First-principles data

Q: What does GGA-PBEsol give for GdY2N3 [P-3m1]?
A: The formation energy from the elements is -1.84 eV/atom.